| compound | space group | theory | width of the fully spin-polarized energy window below the VBM [eV] | opposite-spin conduction band edge above the CBM [eV] |
|---|---|---|---|---|
| CsCuCo2Cl8 | R-3 | r2SCAN+U+rVV10 | 0.13 | 2.93 |
| triclinic CrHP₂O₇·7H₂O | P-1 | r2SCAN+U+rVV10 | 0.65 | 0.56 |
| monoclinic Na₂CoV₂O₄F₆·2H₂O | P2₁/c | r2SCAN+U | 0.38 | 0.02 |
| BaCoRuO5 | P-1 | r2SCAN+U | 0.73 | 0.29 |
| LiMgVF6 | P42nm | r2SCAN+U | 3.13 | 1.26 |
| C36H34CoN2O6 | P-1 | r2SCAN+rVV10 | 0.51 | 0.00 |
| Sr6InCr(BO3)6 | R-3 | r2SCAN+U | 0.51 | 0.48 |
| Cs4YNp3S8 | R-3m | r2SCAN+rVV10 | 2.18 | 0.30 |
| PbUCl6 | P-31c | r2SCAN+U | 0.75 | 0.98 |
| tetragonal CeCu₂NpO₂S₂ | P4mm | r²SCAN | 1.34 | 0.40 |
| SrNpHfO6 | P-31c | r2SCAN+U | 0.28 | 0.13 |
| orthorhombic NpO₂(IO₃) | Pna2₁ | r²SCAN | 1.48 | 0.26 |
| tetragonal CrV₂O₄ | I4₁/a | r2SCAN+U | 3.26 | 0.30 |
| trigonal NaPbCrCl₆ | P-31c | r2SCAN+U+rVV10 | 0.31 | 1.33 |
| monoclinic EuAcAl₃O₇ | P2₁ | r²SCAN | 4.74 | 0.09 |
| Cs2TlTiCl6 | P-1 | r2SCAN+U+rVV10 | 1.10 | 0.64 |
| triclinic KInPuCl₅ | P-1 | r2SCAN+U | 0.60 | 1.55 |
| monoclinic Ba₂FeAs₂O₆ | C2/m | r2SCAN+U | 0.59 | 0.02 |
| tetragonal PdTaF₆ | I4/mmm | r²SCAN | 0.64 | 1.31 |
| monoclinic MgV₃O(PO₄)₃ | P2₁/m | r2SCAN+U | 0.25 | 0.49 |
| orthorhombic Fe₂(O₂)F₅ | Imma | r2SCAN+U | 1.11 | 0.18 |
| Cs2UBr6 | Fm-3m | r2SCAN+U | 0.90 | 1.00 |
| monoclinic C₅H₁₁CoNO₇S | P2₁ | r2SCAN+rVV10 | 0.37 | 1.29 |
| tetragonal Ba₂UF₈ | I4/mmm | r2SCAN+U | 3.25 | 1.09 |
| orthorhombic MgCr₂V₂S₈ | Imm2 | r²SCAN | 0.44 | 0.38 |
| MnV5(PO4)6 | P1 | r2SCAN+U | 0.20 | 1.31 |
| tetragonal cupric ferrite | P4₁22 | r2SCAN+U | 0.02 | 0.95 |
| rhombohedral Ca₁₃Y₆F₄₃ | R3 | r²SCAN | 6.31 | 0.78 |
| TlSnVF6 | P1 | r2SCAN+U | 1.26 | 1.22 |
| orthorhombic Cs₄PuCl₆ | Cmce | r2SCAN+U | 4.97 | 0.11 |
| cubic Co₅MnSe₈ | F-43m | r²SCAN | 0.20 | 0.30 |
| RbPu2Cl5 | I4/mcm | r2SCAN+U | 4.76 | 1.06 |